Computed values

InAlO3 (P63/mmc) by HSE06 → theoretical minimum direct energy gap 4.375 eV
CdCl2 (R-3m) by MACE-MPA-0+D3(BJ) (machine-learned potential) → formation energy -1.29 eV per atom; vs observed: formation enthalpy -391.5 kJ/mol (298 K)
Zn2V6CSe (P4/mmm) by PBEsol → formation energy 0.33 eV per atom
Ge2Sn3SiN8 (Pm), +1.5% biaxial strain in the (100) plane, other dimensions held by PBE → theoretical minimum direct energy gap 0.621 eV